Calculated properties

When oxygen-vacancy–hydrogen complex near the interface of an amorphous Hf0.5Zr0.5O2 film on amorphous SiO2 (z = 1.2 Å into amorphous Hf0.5Zr0.5O2, with z = 0 at interface 1) is calculated with r2SCAN (remark: one site in one model; not checked against measurements), the H dissociation energy to interstitial H 4.5 Å into a-Hf0.5Zr0.5O2, E_F at the CBM of a-Hf0.5Zr0.5O2 is -0.60 eV.